Calculated properties

PBEsol run on wurtzite GaN with Y on 33.3% of the cation sites, (0001) film at 0% biaxial strain, one quasi-random Ga32Y16N48 cell (remark: not checked against measurements) finished: lattice constant a = 3.397 Å, lattice constant c = 5.293 Å